Calculated properties

AM05 gives monoclinic Zr$_{10}$CrSb$_4$As [C2] a density of states within about 0.4 eV of the Fermi level of 0.872 states/eV per atom. evGW0@PBEsol predicts that triclinic LiAgCdGeSe$_3$Te [P1] has a calculated band gap of 1.43 eV. MACE-MPA-0 (machine-learned potential) gives Cs3ReO4 [I-42m] a formation energy of -1.75 eV per atom. PET-OMat-S (machine-learned potential) predicts that trigonal Fe$_2$Co [P$\bar{3}$m1] has an elastic constant C44 of 77.30 GPa, a Poisson's ratio (Hill average) of 0.284, a longitudinal speed of sound in a polycrystal of 5.917 km/s, a transverse speed of sound in a polycrystal of 3.252 km/s and an elastic Debye temperature of 478.3 K. DFT (r2SCAN) predicts that orthorhombic Ta$_{10}$Ge$_5$Si [F222] has a density of states within about 0.4 eV of the Fermi level of 0.354 states/eV per atom. hybrid DFT (HSE06) gives rhombohedral Cd$_3$Zn$_4$S$_3$Te$_4$ [R3m] a calculated widest gap near the Fermi level of 0.783 eV and a calculated gap between filled and empty levels of 0.783 eV. DFT (PBEsol) predicts that a $\mathrm{Al_{Ru}}^{×}$ center (site 2 of 2) in tetragonal Ru$_3$CoNi$_2$Al$_6$ [I4/mmm] (24-atom cell, from the pure elements) has a formation energy of 1.98 eV. revTPSS gives a $\mathrm{V_{Al}}^{×}$ center (site 3 of 3) in orthorhombic InAl$_5$P$_6$ [C222] (24-atom cell) a calculated widest gap near the Fermi level of 1.006 eV and a calculated gap between filled and empty levels of 0.000 eV.